Calculated properties

formula	system	method	remark	result
AlCl₃* on diamond(100)-2×1 with singly H-terminated dimer atoms	non-dissociative adsorption, θ = 0.99 nm⁻²	RPBE-D3//r²SCAN+rVV10	not checked against measurements	adsorption energy referenced to half a gas-phase Al$_2$Cl$_6$ molecule 0.14 eV
clean Si(001)-2×1, with its top layer of As	reaction As2(g) → As2* (adsorption of a growth species), 2.36 nm² cell	HSE06-D3(BJ)//r²SCAN+rVV10	not checked against measurements; includes a rearrangement of the surface	adsorbate binding energy E$_b$ (negative if bound) -0.82 eV
AlCl₃ adsorbed on Si(111) with monolayer OH termination of the top Si atoms	non-dissociative adsorption, θ = 0.87 nm⁻²	r²SCAN+rVV10	not checked against measurements; an idealized termination	adsorption energy referenced to half a gas-phase Al$_2$Cl$_6$ molecule -1.21 eV
atomic chlorine on Cu(110)	1.8 Cl atoms/nm², most stable site	r²SCAN+rVV10 on rescaled rev-vdW-DF2 geometries	the same calculation in rev-vdW-DF2 missed its lab check on pure metals	adsorption energy (Cl taken from gaseous HCl minus ½ H2, negative if exothermic) -1.52 eV
AlMe2Cl adsorbed on amorphous SiO2 with 2.1 OSiMe3 and 2.1 OH per nm²	coverage 0.69 per nm², intact	HSE06-D3//r²SCAN+rVV10	not checked against measurements; distant slab atoms move, so it may depend on the cell's size; one small patch, and a learned potential made the glass; the surface is metastable, as it has a lower form	adsorption energy referenced to half a gas-phase [AlMe2Cl]2 molecule -0.69 eV
atomic carbon on Ir(100)	1.7 C atoms/nm², most stable site	RPBE on rescaled rev-vdW-DF2 geometries	the same calculation in rev-vdW-DF2 missed its lab check on pure metals; the real surface reconstructs, unlike this one	C adsorption energy relative to gas-phase CH$_4$ − 2 H$_2$ (negative = exothermic) 1.24 eV
AlMe3 adsorbed on fluorinated bixbyite In2O3(111), with 10.1 F per nm²	coverage 0.56 per nm², intact	ωB97M-V//r²SCAN+rVV10	not checked against measurements; partly dissociated, with a bond stretched by over 18%; one of several forms of this termination; at best metastable, as a reacted form is lower in r2SCAN+rVV10	binding energy relative to ½ Al2Me6(g) (negative = more stable than the free dimer) -1.70 eV
atomic O on the Rh(111) surface	1.8 O atoms/nm², most stable site	RPBE on rescaled rev-vdW-DF2 geometries	the same calculation in rev-vdW-DF2 missed its lab check on pure metals	binding energy of O on the surface with respect to gaseous H$_2$O − H$_2$ (negative when exothermic) 0.54 eV
AlCl₃ adsorbate on a hydroxylated Y₂O₃(111) surface (bixbyite structure) with a bridging OH coverage of 3.1 per nm²	non-dissociative adsorption, θ = 0.52 nm⁻²	rev-vdW-DF2//r²SCAN+rVV10	not checked against measurements	adsorption energy referenced to half a gas-phase Al$_2$Cl$_6$ molecule -3.06 eV
one CO$_2$ molecule on a freestanding h-BN monolayer with one hydrogen-passivated nanopore (a six-atom hexagon removed, 6 rim atoms, one H per rim atom)	-	rev-vdW-DF2 on r²SCAN+rVV10 geometries	r2SCAN+rVV10 missed its lab check on the few such cases measured; the molecule can also react with the sheet	physisorption energy E$_{phys}$ (negative if exothermic) -0.165 eV
one Ne atom on free-standing graphene with a divacancy whose 4 rim atoms are replaced by O	-	rev-vdW-DF2 on r²SCAN+rVV10 geometries	r2SCAN+rVV10 missed its lab check on the few such cases measured	physisorption energy E$_{phys}$ (negative if exothermic) -0.045 eV
AlMe2Cl adsorbed on bare C54-TiSi2(001)	coverage 0.64 per nm², intact	rev-vdW-DF2	not checked against measurements; the thin slab distorts; the surface is metastable, as it has a lower form; at best metastable, as a reacted form is lower in r2SCAN+rVV10	adsorption energy referenced to half a gas-phase [AlMe2Cl]2 molecule -1.42 eV
AlCl₃/monoclinic HfO₂(001) adsorption system, bare surface	non-dissociative adsorption, θ = 0.95 nm⁻²	r²SCAN+rVV10	not checked against measurements; the surface is metastable, as it has a lower form; at best metastable, as a reacted form is lower in r2SCAN+rVV10	adsorption energy referenced to half a gas-phase Al$_2$Cl$_6$ molecule -2.93 eV
adsorbate-free AlAs(110)	reaction As2(g) → As2* (adsorption of a growth species), 1.36 nm² cell	r²SCAN+rVV10	not checked against measurements	adsorbate binding energy E$_b$ (negative if bound) -1.49 eV
H-passivated GaN(0001)	reaction GaCH3(g) → GaCH3* (adsorption of a growth species), H on three top atoms in four, 1.05 nm² cell	ωB97M-V//r²SCAN+rVV10	not checked against measurements	adsorbate binding energy E$_b$ (negative if bound) -2.20 eV
AlCl3 adsorbed on Ge(111), with one Cl on each top Ge atom	coverage 0.80 per nm², intact	HSE06-D3//r²SCAN+rVV10	not checked against measurements	adsorption energy referenced to half a gas-phase Al$_2$Cl$_6$ molecule 0.27 eV
clean GaAs(001)-(2×4)β2	reaction As4(g) → As4* (adsorption of a growth species), 2.55 nm² cell	HSE06-D3(BJ)//r²SCAN+rVV10	not checked against measurements	adsorbate binding energy E$_b$ (negative if bound) -1.42 eV
AlMe3 adsorbed on bare α-Al2O3(1-102)	coverage 0.82 per nm², intact	RPBE-D3//r²SCAN+rVV10	not checked against measurements	binding energy relative to ½ Al2Me6(g) (negative = more stable than the free dimer) -1.79 eV
one He atom on free-standing pristine monolayer 1T-HfS2	-	RPBE-D3(0) on r²SCAN+rVV10 geometries	r2SCAN+rVV10 missed its lab check on the few such cases measured	physisorption energy E$_{phys}$ (negative if exothermic) -0.026 eV
AlMe2Cl adsorbed on AlN(10-10), with one NH2 on each top Al and one H on each top N	coverage 1.08 per nm², intact	ωB97M-V//r²SCAN+rVV10	not checked against measurements	adsorption energy referenced to half a gas-phase [AlMe2Cl]2 molecule -1.14 eV
one He atom on free-standing pristine monolayer 1H-WSe2	-	RPBE-D3(0) on r²SCAN+rVV10 geometries	r2SCAN+rVV10 missed its lab check on the few such cases measured	physisorption energy E$_{phys}$ (negative if exothermic) -0.039 eV; energy at the in-pore minimum relative to the free gas 4.92 eV